Calculated properties

Crystal & Space group & System & experimental value & Method & Remark & ΔHf [eV per atom] \\
\hline
CdZn2OTe2 & Cm & - & - & DFT-PBEsol & - & -0.55 \\
BAl5N6 & R32 & - & - & LAK & doubtful: it includes the strain energy of another functional's geometry & -1.29 \\
Ru7Cu intermetallic & P4/mmm & - & - & DFT (LDA) & - & 0.54 \\
NbFeCo3Cu3 intermetallic & P-4m2 & - & - & MACE-MPA-0 (machine-learned potential) & - & 0.07 \\
ZnO & P63/mmc & - & ZnO (P63mc): formation enthalpy -83.17 kcal/mol, or -1.803 eV/atom (powder, 298 K, inactive, BET 0.5 m2/g) & r2SCAN+rVV10 & doubtful: it includes the strain energy of another functional's geometry & -1.38 \\
In4GaPSb4 & Cm & - & - & MACE-MPA-0 (machine-learned potential) & - & -0.14 \\
Nb4TiC2N3 & P-6m2 & - & - & DFT-PBE & - & -0.80 \\
ZrSi5Ge6 & Pmm2 & - & - & DFT-PBE & doubtful: it includes the strain energy of another functional's geometry & 0.16 \\
BPO4 & P1 & - & - & MACE-MPA-0 (machine-learned potential) & - & -2.36 \\
IrOTe & P3m1 & - & - & DFT-PBEsol & doubtful: it includes the strain energy of another functional's geometry & 0.09 \\
ZrSi3O8 & C2 & - & - & DFT-PBE & doubtful: it includes the strain energy of another functional's geometry & -2.81 \\
Fe4CdB4Pb & Cmmm & - & - & DFT-r2SCAN & doubtful: it includes the strain energy of another functional's geometry & 0.13 \\
TaNbO5 (tantalum niobium oxide) & I4mm & - & - & DFT-PBE & - & -2.67 \\
ordered MnS0.5Te0.5 & P3m1 & - & - & DFT-PBEsol & doubtful: it includes the strain energy of another functional's geometry & -0.21 \\
Nd2MnRu4C4 (neodymium manganese ruthenium carbide) & Pbam & - & - & DFT-PBE & - & 0.23 \\
Ag3SBr & R3 & - & - & rSCAN & doubtful: it includes the strain energy of another functional's geometry & -0.28 \\
La2Y3LuO9 (lanthanum yttrium lutetium oxide) & Cm & - & - & SevenNet-0 (machine-learned potential) & - & -3.51 \\
ordered FeGa0.6Al0.4 & C2/m & - & - & DFT-PBEsol & doubtful: it includes the strain energy of another functional's geometry & -0.17 \\
Al4PAsSb2 & I-4 & - & - & DFT (LDA) & - & -0.31 \\
CuInAl intermetallic & F-43m & - & - & SevenNet-0 (machine-learned potential) & - & -0.02 \\
MnFeNi6 intermetallic & P4/mmm & - & - & DFT-r2SCAN & doubtful: it includes the strain energy of another functional's geometry & -0.15 \\
CsTlSnF6 (cesium thallium tin fluoride) & P3m1 & - & - & DFT-PBEsol & - & -2.52 \\
CaMg2Cl6 (calcium magnesium chloride) & - & free-standing 2D crystal & - & DFT-r2SCAN & doubtful: it includes the strain energy of another functional's geometry & -2.30 \\
sulvanite-type Cu3TaS4 & P-43m & - & - & DFT-PBE & - & -0.63 \\
ordered Sn0.5Ge0.5O & Pmn2_1 & - & - & rev-vdW-DF2 & - & -1.31 \\
NbSSe & R3m & - & - & DFT-PBE & doubtful: it includes the strain energy of another functional's geometry & -0.95 \\
Ta2N2PI & Pc & - & - & r2SCAN+rVV10 & doubtful: it includes the strain energy of another functional's geometry & -0.70 \\
K4PCl & R-3m & - & - & DFT (LDA) & doubtful: it relaxed to a cell whose proportions differ from the given one's by over 8% & -0.94 \\
ZrNb4N5 (zirconium niobium nitride) & I4/mmm & - & - & DFT-PBE & doubtful: it includes the strain energy of another functional's geometry & -1.15 \\
RbAgCl2 (rubidium silver chloride) & P-3m1 & - & - & DFT-PBE & - & -1.16 \\
LuGaAl2S6 (lutetium gallium aluminum sulfide) & R3 & - & - & DFT-PBE & - & -1.10 \\
MnCoNi intermetallic & P3m1 & - & - & DFT-PBE & - & 0.12 \\